First-principles data

MACE-MPA-0 (machine-learned potential) predicts that rhombohedral Hf₂PtNiGe₂ [R3m] has a shear modulus (Hill average) of 61.42 GPa, a Young's modulus (Hill average) of 163.4 GPa, an elastic constant C11 of 245.3 GPa, an elastic constant C12 of 121.2 GPa, an elastic constant C13 of 109.8 GPa and an elastic constant C33 of 268.8 GPa.